Formula & Space group & Functional & Remark & Result \\
\hline
Sc4C2SbAs & #187 & PET-OMat-S (machine-learned potential) & - & shear modulus (Hill average) 64.41 GPa; Young's modulus (Hill average) 159.5 GPa; elastic constant C11 183.3 GPa; elastic constant C12 76.08 GPa; elastic constant C13 40.48 GPa; elastic constant C33 232.2 GPa \\
RbNaIn2Si2 & #99 & PET-MAD-S 1.6 (machine-learned potential) & - & shear modulus (Hill average) 12.47 GPa; Young's modulus (Hill average) 31.59 GPa; elastic constant C11 48.12 GPa; elastic constant C12 22.56 GPa; elastic constant C13 13.59 GPa; elastic constant C33 24.08 GPa \\
ZrMoS4 & #6 & GFN1-xTB (tight binding) & doubtful: it relaxed to a cell whose proportions differ from the given one's by over 8% & shear modulus (Hill average) 19.04 GPa; Young's modulus (Hill average) 50.78 GPa; Poisson's ratio (Hill average) 0.334 \\
Mg4VSbAs6 & #8 & PET-OMAD-S (machine-learned potential) & - & shear modulus (Hill average) 10.78 GPa; Young's modulus (Hill average) 30.10 GPa; Poisson's ratio (Hill average) 0.396; longitudinal speed of sound in a polycrystal 4.051 km/s; transverse speed of sound in a polycrystal 1.679 km/s; elastic Debye temperature 190.8 K \\
WRu2Pt & #123 & SevenNet-0 (machine-learned potential) & - & shear modulus (Hill average) 83.41 GPa; Young's modulus (Hill average) 230.6 GPa; elastic constant C11 419.7 GPa; elastic constant C12 274.8 GPa; elastic constant C13 300.5 GPa; elastic constant C33 353.6 GPa \\
Ti3Fe3Ir3In2Ga & Imm2 & MACE-MPA-0 (machine-learned potential) & - & shear modulus (Hill average) 60.09 GPa; Young's modulus (Hill average) 160.5 GPa; highest zone-centre vibration of the computed cell 229.1 cm⁻¹; energy of mixing from TiFeIrGa and TiFeIrIn in the F-43m structure 8.102 meV/atom; Poisson's ratio (Hill average) 0.335; longitudinal speed of sound in a polycrystal 4.672 km/s \\
Sr3CaH8 & I4/mmm & SevenNet-0 (machine-learned potential) & - & shear modulus (Hill average) 22.85 GPa; Young's modulus (Hill average) 56.23 GPa; elastic constant C11 64.82 GPa; elastic constant C12 20.06 GPa; elastic constant C13 19.85 GPa; elastic constant C33 63.78 GPa \\
RbNa2CuO2 & #139 & PBEsol & - & shear modulus (Hill average) 8.38 GPa; Young's modulus (Hill average) 23.56 GPa; elastic constant C11 73.63 GPa; elastic constant C12 20.57 GPa; elastic constant C13 33.73 GPa \\
K2Mg2PAs & #99 & PET-MAD-S 1.6 (machine-learned potential) & - & shear modulus (Hill average) 21.96 GPa; Young's modulus (Hill average) 53.19 GPa; elastic constant C11 76.91 GPa; elastic constant C12 5.65 GPa; elastic constant C13 17.57 GPa; elastic constant C33 44.88 GPa \\
HfTaGaC & P-3m1 & PET-OMAD-S (machine-learned potential) & - & shear modulus (Hill average) 98.15 GPa; Young's modulus (Hill average) 243.8 GPa; elastic constant C11 273.1 GPa; elastic constant C12 86.14 GPa; elastic constant C13 109.7 GPa; elastic constant C33 258.5 GPa \\
In2Ga2NAs3 & #8 & PBEsol & - & shear modulus (Hill average) 35.12 GPa; Young's modulus (Hill average) 90.81 GPa; highest zone-centre vibration of the computed cell 552.4 cm⁻¹; energy of mixing from Ga4NAs3 and In4NAs3 in the Cm structure -18.84 meV/atom; Poisson's ratio (Hill average) 0.293; Vickers hardness (empirical estimate) 5.303 GPa \\
Ca2AgAu4Sb3 & P-4m2 & PET-MAD-S 1.6 (machine-learned potential) & - & shear modulus (Hill average) 14.33 GPa; Young's modulus (Hill average) 40.20 GPa; elastic constant C11 91.97 GPa; elastic constant C12 42.26 GPa; elastic constant C13 62.05 GPa; elastic constant C33 121.3 GPa \\
Ta3Nb3Cd3Ag & #38 & PET-MAD-S 1.6 (machine-learned potential) & - & shear modulus (Hill average) 50.28 GPa; Young's modulus (Hill average) 133.3 GPa; highest zone-centre vibration of the computed cell 189.6 cm⁻¹; energy of mixing from Ta6Cd3Ag and Nb6Cd3Ag in the Amm2 structure -5.001 meV/atom; Poisson's ratio (Hill average) 0.325; longitudinal speed of sound in a polycrystal 4.152 km/s \\
Cd4ZnSe2Te3 & #160 & PBEsol & - & shear modulus (Hill average) 15.90 GPa; Young's modulus (Hill average) 42.82 GPa; elastic constant C11 71.28 GPa; elastic constant C12 34.69 GPa; elastic constant C13 31.73 GPa \\
HfPdCuSn & #216 & PET-MAD-S 1.6 (machine-learned potential) & - & shear modulus (Hill average) 33.30 GPa; Young's modulus (Hill average) 92.28 GPa; elastic constant C11 154.1 GPa; elastic constant C12 124.5 GPa; elastic constant C44 56.84 GPa; Poisson's ratio (Hill average) 0.386 \\
I4BrCl & #1 & PET-OMAD-S+D3(BJ) (machine-learned potential) & - & shear modulus (Hill average) 5.99 GPa; Young's modulus (Hill average) 15.50 GPa; highest zone-centre vibration of the computed cell 300.3 cm⁻¹; energy of mixing from I2Br and I2Cl in the P1 structure 1.071 meV/atom; Poisson's ratio (Hill average) 0.293 \\
Ni5Ag3 & #65 & PET-OMat-S (machine-learned potential) & - & shear modulus (Hill average) 52.24 GPa; Young's modulus (Hill average) 140.1 GPa; Poisson's ratio (Hill average) 0.341; longitudinal speed of sound in a polycrystal 4.734 km/s; transverse speed of sound in a polycrystal 2.327 km/s; elastic Debye temperature 328.6 K \\
YCuOS & R-3m & MACE-MPA-0 (machine-learned potential) & - & shear modulus (Hill average) 41.52 GPa; Young's modulus (Hill average) 108.0 GPa; elastic constant C11 158.1 GPa; elastic constant C12 74.25 GPa; elastic constant C13 48.64 GPa; elastic constant C33 155.1 GPa \\
CdZnSnO4 & #74 & PBEsol & - & shear modulus (Hill average) 53.77 GPa; Young's modulus (Hill average) 142.9 GPa; Poisson's ratio (Hill average) 0.329; longitudinal speed of sound in a polycrystal 5.600 km/s; transverse speed of sound in a polycrystal 2.830 km/s \\
MgInAlS4 & I-4 & PET-OMAD-S (machine-learned potential) & - & shear modulus (Hill average) 16.30 GPa; Young's modulus (Hill average) 42.05 GPa; elastic constant C11 46.99 GPa; elastic constant C12 19.26 GPa; elastic constant C13 31.24 GPa; elastic constant C33 45.83 GPa \\
Pb3HgTe4 & #12 & PET-OMAD-S (machine-learned potential) & - & shear modulus (Hill average) 9.38 GPa; Young's modulus (Hill average) 26.23 GPa; Poisson's ratio (Hill average) 0.398; longitudinal speed of sound in a polycrystal 2.524 km/s; transverse speed of sound in a polycrystal 1.037 km/s; elastic Debye temperature 110.4 K \\
WAs2 & P63/mmc & HSE06 & - & shear modulus (Hill average) 61.95 GPa; Young's modulus (Hill average) 160.1 GPa; elastic constant C11 170.4 GPa; elastic constant C12 83.14 GPa; elastic constant C13 89.56 GPa; elastic constant C33 349.4 GPa \\
Cu2MgGeSe4 & #121 & PBEsol & - & shear modulus (Hill average) 22.87 GPa; Young's modulus (Hill average) 61.35 GPa; elastic constant C11 84.32 GPa; elastic constant C12 58.07 GPa; elastic constant C13 53.96 GPa; elastic constant C33 79.46 GPa \\
Sr3AsBr3 & #221 & PET-MAD-S 1.6 (machine-learned potential) & - & shear modulus (Hill average) 20.11 GPa; Young's modulus (Hill average) 49.53 GPa; elastic constant C11 77.25 GPa; elastic constant C12 7.48 GPa; elastic constant C44 13.67 GPa; Poisson's ratio (Hill average) 0.231 \\
CsScTe2 & #15 & PET-OMAD-S (machine-learned potential) & - & shear modulus (Hill average) 5.06 GPa; Young's modulus (Hill average) 12.95 GPa; highest zone-centre vibration of the computed cell 309.2 cm⁻¹; Poisson's ratio (Hill average) 0.278; longitudinal speed of sound in a polycrystal 1.994 km/s; transverse speed of sound in a polycrystal 1.105 km/s \\
Hf6N2O & #162 & SevenNet-0 (machine-learned potential) & - & shear modulus (Hill average) 49.31 GPa; Young's modulus (Hill average) 135.7 GPa; elastic constant C11 269.0 GPa; elastic constant C12 139.7 GPa; elastic constant C13 143.5 GPa; elastic constant C33 244.2 GPa \\
CuAuCdGeTe4 & #82 & PBEsol & - & shear modulus (Hill average) 18.03 GPa; Young's modulus (Hill average) 48.58 GPa; elastic constant C11 69.16 GPa; elastic constant C12 46.25 GPa; elastic constant C13 45.30 GPa; elastic constant C33 64.45 GPa \\
Y3ZnAl3Si2 & #189 & PET-OMat-S (machine-learned potential) & - & shear modulus (Hill average) 46.28 GPa; Young's modulus (Hill average) 117.4 GPa; elastic constant C11 130.4 GPa; elastic constant C12 66.43 GPa; elastic constant C13 55.92 GPa; elastic constant C33 144.3 GPa \\
Ca3Mg2Cu2As4 & #164 & PBEsol & - & shear modulus (Hill average) 43.38 GPa; Young's modulus (Hill average) 105.6 GPa; elastic constant C11 141.3 GPa; elastic constant C12 44.31 GPa; elastic constant C13 30.12 GPa \\
InAuSb2 & Cmmm & PET-MAD-S 1.6 (machine-learned potential) & - & shear modulus (Hill average) 11.23 GPa; Young's modulus (Hill average) 31.16 GPa; Poisson's ratio (Hill average) 0.387; longitudinal speed of sound in a polycrystal 2.646 km/s; transverse speed of sound in a polycrystal 1.137 km/s; elastic Debye temperature 128.2 K \\
NaLiBF5 & #15 & PBEsol & - & shear modulus (Hill average) 16.87 GPa; Young's modulus (Hill average) 42.19 GPa; highest zone-centre vibration of the computed cell 1060 cm⁻¹; Poisson's ratio (Hill average) 0.250; longitudinal speed of sound in a polycrystal 4.589 km/s; transverse speed of sound in a polycrystal 2.649 km/s \\
Ga3AlBP5 & R3m & PET-MAD-S 1.6 (machine-learned potential) & - & shear modulus (Hill average) 57.92 GPa; Young's modulus (Hill average) 143.2 GPa; elastic constant C11 168.4 GPa; elastic constant C12 51.97 GPa; elastic constant C13 41.81 GPa; elastic constant C33 208.0 GPa \\